SrPb4Se4S [Immm, no. 71] by r2SCAN meta-GGA (remark: doubtful) → electron effective mass 0.22 electron masses
GaAlAsSb [P3m1, no. 156], -2.4% biaxial strain in the (0001) plane by Hartree-Fock → calculated smallest direct gap 6.386 eV
rock-salt ZrS [Fm-3m] by MS0 → density of states within about 0.2 eV of the Fermi level 0.648 states/eV per atom, mean Fermi velocity 8.323 10⁵ m/s
Mg3Zn2O5 [I4/mmm, no. 139], at 3 GPa by r2SCAN meta-GGA → calculated smallest direct gap 4.019 eV